We ran HSE06 on Hf₃Ru₂Ni [P4/mmm, tetragonal] (remark: without LO-TO splitting) and found that its highest Γ-point phonon frequency is 210 cm⁻¹.
When Co₂FeGa [P4/mmm, tetragonal] (fixed Co₂FeAl cell) is calculated with HSE06 (remark: without LO-TO splitting), the highest Γ-point phonon frequency is 289 cm⁻¹.
We ran PBEsol on CaAg₄P₂ [Cmmm, orthorhombic] (external pressure of 2.5 GPa) (remark: without LO-TO splitting) and found that its highest Γ-point phonon frequency is 423 cm⁻¹.
We ran PBEsol on L10 CoPt [P4/mmm, tetragonal] (under uniaxial strain of +1% in the [001] direction) (remark: without LO-TO splitting) and found that its highest Γ-point phonon frequency is 220 cm⁻¹.